{"formula": "Ru", "sg": "P63/mmc", "case": "cleavage through a sheet of interstitial H in the (0001) plane, 5.26 H per nm² or 1 per 3 primitive cells of the plane, neutral cell, cut between atomic planes 2.13 Å apart", "xc": "r2SCAN meta-GGA", "segregation energy per H atom from the bulk to the relaxed fracture surface (negative for an embrittler) [eV]": -1.04, "relative change in relaxed work of separation with respect to the pure crystal [%]": -15.3}
{"formula": "rhombohedral LiTaO₃", "sg": "R3c, #161", "case": "cleavage fracture along a (011̄2) sheet of H_i defects, LiNbO3-type structure, 7.12 H per nm² or 2 per primitive cell of the plane, neutral cell, cut between atomic planes 1.03 Å apart, with Li outermost on one side and O on the other", "xc": "PBEsol on rescaled r2SCAN geometries", "remark": "not checked against measurements; may depend on the slab's thickness", "segregation energy per H atom from the bulk to the relaxed fracture surface (negative for an embrittler) [eV]": -1.01, "relative change in relaxed work of separation with respect to the pure crystal [%]": -57.7, "ideal work of separation to form two relaxed surfaces [J/m2]": 0.847}